{"formula": "β-Si3N4(0001) (6.0 NH2/nm², 6.0 NH/nm²)", "case": "N atom (in C2H10HfN3; bonded to 2 H and Hf; one of 2 alike) of the adsorbed product of the step N-Hf(NH2)(NMe2)2* + NH3 → N-Hf(NH2)2(NMe2)* + HNMe2 (earlier: Hf(NMe2)4 binds at N-H and loses NMe2 as HNMe2, then NH3 replaces the grafted group's NMe2 with NH2, releasing HNMe2), coverage 0.67 per nm²", "xc": "r²SCAN+rVV10", "remark": "the product may have lower forms", "r(N-H) [Å]": 1.01, "r(N-Hf) [Å]": 2.05, "vertical offset Δz from the highest non-H atom of the pre-adsorption surface [Å]": 2.8}
{"formula": "SiO2(101) (α-cristobalite, single SiOH: 4.9 nm⁻²)", "case": "N atom (in C12H16HfN; bonded to 2 H and Hf; accepting 2 H bonds from O) of the adsorbed product of the step O-Hf(MeCp)2(OMe)* + NH3 → O-Hf(MeCp)2(NH2)* + MeOH (earlier: Hf(MeCp)2Me(OMe) binds at O-H and loses Me as CH4), coverage 0.61 per nm²", "xc": "r²SCAN+rVV10", "remark": "the product may have lower forms", "r(N-H) [Å]": 1.01, "r(N-Hf) [Å]": 2.11, "length of the shortest hydrogen bond accepted from O (H to acceptor) [Å]": 1.95, "vertical offset Δz from the highest non-H atom of the pre-adsorption surface [Å]": 1.8}
{"formula": "AlN(10-10) with coadsorbed NH2 and H, one on each first-layer Al and N atom, respectively", "case": "surface N atom (bonded to 2 H and Al, and to Al of the adsorbate; donating 2 H bonds to N; level with the adsorbate-free surface's top heavy atom) beside the adsorbed product of the step N-H* + AlMe2(OiPr) → N-AlMe(OiPr)* + CH4, coverage 1.08 per nm²", "xc": "r²SCAN+rVV10", "remark": "the product may have lower forms", "r(N-H) [Å]": 1.02, "r(N-Al) [Å]": 1.88, "interatomic distance of the N-Al bond (substrate to adsorbate) [Å]": 1.94, "shortest donated H···N hydrogen-bond length [Å]": 2.15}
{"formula": "clean Ru(0001) surface", "case": "N atom (in NH2; bonded to 2 H, and to 2 Ru of the surface; one of 2 alike) of the adsorbed product of the step N2H4 → NH2* + NH2* (N2H4 dissociates at its N-N bond), coverage 0.99 per nm²", "xc": "r²SCAN+rVV10", "remark": "the product may have lower forms", "r(N-H) [Å]": 1.02, "interatomic distance of the N-Ru bond (adsorbate to substrate) [Å]": 2.11, "vertical offset Δz from the highest non-H atom of the pre-adsorption surface [Å]": 1.7}
{"formula": "clean W(110) surface", "case": "N atom (in NH; bonded to H, and to 3 W of the surface) of reacted NH2 (split into NH (on W) and H (on W)), coverage 0.88 per nm²", "xc": "r²SCAN+rVV10", "remark": "other products may be lower", "r(N-H) [Å]": 1.02, "shortest N–W bond length to the surface [Å]": 2.07, "longest N–W bond length to the surface [Å]": 2.13, "vertical offset Δz from the highest non-H atom of the pre-adsorption surface [Å]": 1.3}
{"formula": "distorted cubic TaN(100) without adsorbates", "case": "N atom (bonded to H and 2 Si, and to Ta of the surface) of intact adsorbed SiMe3(NHSiMe3), coverage 0.65 per nm²", "xc": "r²SCAN+rVV10", "remark": "the thin slab distorts; the surface is metastable, as it has a lower form; at best metastable, as a reacted form is lower", "r(N-H) [Å]": 1.03, "r(N-Si) [Å]": 1.80, "interatomic distance of the N-Ta bond (adsorbate to substrate) [Å]": 2.50, "vertical offset Δz from the highest non-H atom of the pre-adsorption surface [Å]": 1.9}
{"formula": "HfO2(001) (monoclinic, aminated, 3.8 bridging NH2 + 3.8 bridging OH per nm²)", "case": "surface N atom (bonded to H and 2 Hf, and to Si of the adsorbate; level with the adsorbate-free surface's top heavy atom) beside the adsorbed product of the step N-H* + SiMe3(NMe2) → N-SiMe3* + HNMe2, coverage 0.95 per nm²", "xc": "r²SCAN+rVV10", "remark": "the surface is metastable, as it has a lower form; the product may have lower forms", "r(N-H) [Å]": 1.02, "shortest N–Hf bond length [Å]": 2.20, "longest N-Hf bond distance [Å]": 2.30, "interatomic distance of the N-Si bond (substrate to adsorbate) [Å]": 1.75}
{"formula": "(111)-oriented TiN with O on every N site of the next growth layer and H attached to one of every three such O atoms", "case": "N atom (bonded to 2 H, and to Ti of the surface) of intact adsorbed NH2, coverage 1.08 per nm²", "xc": "r²SCAN+rVV10", "remark": "an idealized termination; at best metastable, as a reacted form is lower; a bond of the surface opens", "r(N-H) [Å]": 1.01, "interatomic distance of the N-Ti bond (adsorbate to substrate) [Å]": 1.89, "vertical offset Δz from the highest non-H atom of the pre-adsorption surface [Å]": 2.5}